First-principles data

A freestanding 0.7-nm-thick (110)-oriented thin film of niobium [Im-3m] (thickness 3 ML, temperature 300 K, current direction [001]) was studied in PBEsol + non-self-consistent spin-orbit coupling on rescaled r2SCAN geometries (remark: not checked against measurements), where its ballistic conductance per width (Fermi level shifted by -0.2 eV) equals 16.3 G₀/nm, its ballistic conductance per width (Fermi level shifted by -0.1 eV) equals 16.6 G₀/nm, its ballistic conductance per width (Fermi level shifted by +0.1 eV) equals 15.1 G₀/nm and its ballistic conductance per width (Fermi level shifted by +0.2 eV) equals 14.8 G₀/nm.
Within optB88-vdW//rev-vdW-DF2, SiClCH2CHCH2 adsorbed on Co/Si-terminated CoSi(100) (remark: the same calculation in rev-vdW-DF2 missed its lab check) is found to have a formation energy (against CH4(g), SiH4(g), HCl(g) and H2(g)) of 0.17 eV.
HfCl4 + SiHCl3 → Hf(SiCl3)Cl3 + HCl (silylation, gas phase) was studied in transition-state theory with Eckart tunneling on ωB97M-V//ωB97X-D3(BJ) (remark: not checked against measurements), where its log10 of the rate constant in cm³ molecule⁻¹ s⁻¹ (100 °C, high-pressure limit) equals -42.6, its log10 of the rate constant in cm³ molecule⁻¹ s⁻¹ (200 °C, high-pressure limit) equals -36.6, its log10 of the rate constant in cm³ molecule⁻¹ s⁻¹ (300 °C, high-pressure limit) equals -32.7 and its log10 of the rate constant in cm³ molecule⁻¹ s⁻¹ (400 °C, high-pressure limit) equals -29.9.
(Zn, Sn)-codoped w-GaN with Zn on 16.7% and Sn on 16.7% of cation sites (stress-free, Ga32Zn8Sn8N48 SQS supercell, one configuration, monodomain) was studied in r2SCAN (remark: the same calculation in r2SCAN+rVV10 missed its lab check), where its piezoelectric constant d33 equals 3.6 pm/V, its piezoelectric constant d31 equals -1.8 pm/V, its piezoelectric constant d15 equals -3.8 pm/V and its piezoelectric constant d33,f of a clamped film (along c) equals 2.57 pm/V.
The reaction O-H* + Ru(chd)(CO)3 → O-Ru(CO)3(chd·H)* (Ru(chd)(CO)3 = tricarbonyl(1,3-cyclohexadiene)ruthenium) at a full inhibitor layer of bis(dimethylamino)dimethylsilane (bound by SiMe2(NMe2)2 + H* → SiC4H12N* + C2H7N; 2.1 per nm²), less one molecule per cell, on non-crystalline SiO2 with 4.1 surface OH groups per square nanometer (surface cell area 1.45 nm², p = 10 Pa) was studied in transition-state theory on optB88-vdW//r2SCAN+rVV10 (remark: not checked against measurements; an unconfirmed saddle; one patch of a glass that a learned potential made; the product can fall back, so it assumes a further step that takes 1 s; the reference layer relaxed to a lower form; the slab has a lower form; with estimated vibrations), where its log10 of the net rate per site in s⁻¹, ignoring competing reactions (150 °C) equals -11.4, its log10 of the net rate per site in s⁻¹, ignoring competing reactions (250 °C) equals -12.2 and its log10 of the net rate per site in s⁻¹, ignoring competing reactions (350 °C) equals -12.7.
A surface Mo atom (bonded to 2 O and 10 Mo, and to C of the adsorbate; 1.1 Å below the adsorbate-free surface's top heavy atom) beside reacted AlMe2(OiPr) (split into C4H10AlO (on Mo and O) and CH3 (on Mo)) on Mo(110)-(2×1)-O (θ = 1/2, 3-fold hollow sites) (areal coverage of 0.89 per square nanometer) was studied in PBEsol ΔSCF on r2SCAN+rVV10 geometries (remark: its lab check passed, but had no case like this; other products may be lower), where its core-level Mo 3d5/2 binding energy (from the Fermi level, calibrated to one measured line) equals 228.30 eV and its core-level Mo 3d5/2 binding-energy shift (relative to the substrate's own line) equals 0.41 eV.
an MFM capacitor at 0 V (ferroelectric: tetragonal P4mm PbTiO3 (001), both electrodes: Pt (001)) (9 cation planes thick, ending in PbO, fcc Pt strained to fit the film, abrupt single-domain model) was studied in PBEsol with a finer k-mesh on r2SCAN+rVV10 geometries (remark: the same calculation in r2SCAN+rVV10 missed its lab check; the film is so thin that its interfaces distort its middle; includes any change in the interface's bonding), where its change in the electron barrier on polarization switching (pointing away from the electrode minus toward it) equals 0.26 eV.
Within B2GP-PLYP-D3(BJ)//ωB97X-D3(BJ), gaseous Zn(EtCp)⁺ (singlet, cation of: (ethylcyclopentadienyl)zinc) is found to have an electronic energy of the triplet relative to the singlet of 0.33 eV.
a slab model of the tetragonal ZrO2 (112) surface (P42/nmc, free-standing, 8 cation layers) (indices based on a 3.6 × 3.6 × 5.2 Å unit cell, +1.5% in-plane biaxial strain, no adsorbates) was studied in r2SCAN+rVV10 (remark: not checked against measurements), where its energy of the equally strained crystal that it was cut from relative to the bulk monoclinic (P21/c) phase without strain equals 74.5 meV per cation.
Within rev-vdW-DF2, the step H2O* + I* → HI* + OH* on TaSi2(10-12) with Si termination (remark: this method missed its lab check; the surface itself rearranges) is found to have an activation barrier from the separately adsorbed reactants of 0.84 eV.
Within ωB97M-V//PBE0-D3(BJ), the gas-phase reaction TiF4(PH3) → TiF4 + PH3 (remark: not checked against measurements) is found to have a bond dissociation enthalpy at 298 K of 17.3 kJ/mol, a Gibbs energy of reaction at 298 K and 1 bar of -19 kJ/mol, a Gibbs energy of reaction at 500 K and 1 bar of -45 kJ/mol and a Gibbs energy of reaction at 700 K and 1 bar of -70 kJ/mol.
wurtzite-type Al0.67Sc0.33N with indium substituted on 16.7% of the cation sites (fully relaxed Al24Sc16In8N48 supercell, one special quasi-random structure) was studied in r2SCAN+rVV10, where its effective coordination number of N equals 3.7 and its mean bond length of N equals 1.981 Å.
An In atom (with a share of the trapped electrons; neighbours O at 2.13, 2.15 and 2.16 Å; nearest metal Ga at 2.60 Å; 2.11 Å from the defect) at an O vacancy holding one H (charge -1; as H on metal; the missing O was bonded to 1 Ga and 3 Zn; nearest metals Zn at 2.0 Å, Ga at 2.0 Å, In at 2.1 Å, Zn at 2.8 Å and Ga at 2.9 Å) in amorphous InGaZnO4 (cooled at 3 K/ps) was studied in r2SCAN (remark: not checked against measurements; a learned potential made the glass; metals trap two of the electrons, and in HSE06 such forms are almost never as stable as charge +1; without the cell's charged background, about 0.2 eV higher per unit of positive charge; with the core hole its sign may differ), where its initial-state In 1s binding-energy shift (relative to its element's mean in the defect-free film) equals 0.40 eV and its initial-state In 1s binding-energy shift (relative to the same atom without the defect) equals -0.10 eV.
Within r2SCAN-D4//ωB97X-D3(BJ), gaseous ReBr3 (name: rhenium tribromide) is found to have an electronic energy of the triplet relative to the quintet of 0.35 eV.
Within transition-state theory with Eckart tunneling on ωB97M-V//ωB97X-D3(BJ), the gas-phase ligand-exchange reaction Co(CH2CHCH2)(CO)3 + AlH3 → CoH(CO)3 + AlH2(CH2CHCH2) (remark: not checked against measurements) is found to have a log10 of the rate constant in cm³ molecule⁻¹ s⁻¹ (100 °C, high-pressure limit) of -19.3, a log10 of the rate constant in cm³ molecule⁻¹ s⁻¹ (200 °C, high-pressure limit) of -17.9, a log10 of the rate constant in cm³ molecule⁻¹ s⁻¹ (300 °C, high-pressure limit) of -17.0 and a log10 of the rate constant in cm³ molecule⁻¹ s⁻¹ (400 °C, high-pressure limit) of -16.3.
Within PBEsol + Landauer transport, Mn substituting for Ru at the Σ3 (111)[1-10] symmetric tilt grain boundary in CsCl-type RuAl (6.49 solute atoms per nm²) (remark: the same calculation in r2SCAN missed its lab check on pure metals' clean boundaries; the functionals differ widely on the added resistance; what a magnetic solute adds depends strongly on the functional; may not be converged) is found to have a specific resistance of one spin channel alone (spin up) of 2.02 fΩ m² and a specific resistance of one spin channel alone (spin down) of 8.48 fΩ m².
Within B2GP-PLYP-D3(BJ)//ωB97X-D3(BJ), the gas-phase dissociative ionization e⁻ + Ga(EtCp)Me → Ga(EtCp)⁺ + CH3 + 2 e⁻ (remark: not checked against measurements) is found to have a thermochemical threshold energy at 0 K of 8.09 eV.
Within harmonic transition-state theory on rev-vdW-DF2, the reaction Ti(CH3CH(CH3)O)2(NH)* → Ti(CH3CH(CH3)O)(NH)* + CH3CH(CH3)O* on N/Ti-terminated TiN(100) (remark: this method missed its lab check on barriers) is found to have a log10 of the forward rate constant in s⁻¹ (200 °C) of -5.3, a log10 of the forward rate constant in s⁻¹ (300 °C) of -2.2, a log10 of the forward rate constant in s⁻¹ (400 °C) of 0.0 and a log10 of the backward rate constant in s⁻¹ (300 °C, per site at unit coverages) of 7.6.
SiMeCl3 adsorbed on fluorinated α-Al2O3(0001), with 15.3 bridging F per nm² (coverage 0.73 per nm², intact) was studied in r2SCAN+rVV10 (remark: not checked against measurements), where its adsorption energy (negative if bound) equals -0.33 eV.
Within PBEsol in Quantum ESPRESSO on r2SCAN+rVV10 geometries, a free-standing (100) film of 8 cation layers cut from tetragonal (P42/nmc) HfO2 (indexed on a 3.6 × 3.6 × 5.2 Å cell, at +1.5% biaxial strain, bare) (remark: not checked against measurements; the film left that phase as it relaxed, and what it became depends on the search) is found to have an excess energy per surface area (mean of both faces, relative to the equally strained crystal) of 1.243 J/m².
Within harmonic transition-state theory on optB88-vdW//rev-vdW-DF2, the reaction Ru(C6H6)* → Ru(cyclo[CCHCHCHCHCH])* + H* on Ru(0001) (remark: the same calculation in rev-vdW-DF2 missed its lab check on barriers) is found to have a log10 of the forward rate constant in s⁻¹ (200 °C) of 0.6, a log10 of the forward rate constant in s⁻¹ (300 °C) of 2.6, a log10 of the forward rate constant in s⁻¹ (400 °C) of 4.1 and a log10 of the backward rate constant in s⁻¹ (300 °C, per site at unit coverages) of 2.5.
the gas-phase reaction Ti(iPr)Cl3 → TiHCl3 + propene was studied in transition-state theory on r2SCAN-D4//PBE0-D3(BJ) (remark: not checked against measurements; the saddle lies below the separated products), where its log10 of the high-pressure rate constant in s⁻¹ (200 °C) equals -2.3, its log10 of the high-pressure rate constant in s⁻¹ (300 °C) equals 0.3 and its log10 of the high-pressure rate constant in s⁻¹ (400 °C) equals 2.2.
Within rev-vdW-DF2, EtOH adsorbed on bare β-Mo2N(001) (non-dissociative adsorption, θ = 0.69 nm⁻²) (remark: the same calculation in r2SCAN+rVV10 missed its lab check; the surface is metastable, as it has a lower form) is found to have an adsorption energy (negative if bound) of -1.00 eV.
Within HSE06, B on Ga's site next to a vacancy of Ga in wurtzite GaN [P63mc] (net spin 3 μB at charge 0 and 2 μB at charge -1, in a metastable form at charge -1) (remark: the spin is unsure; such energies were too low in their lab check) is found to have a vertical emission energy if radiative (electron capture at charge 0) of 1.27 eV, a vertical photoionization energy (electron release from charge -1) of 2.24 eV, a vertical emission energy if radiative (hole capture at charge -1) of 0.97 eV and a vertical photoionization energy (hole release from charge 0) of 1.94 eV.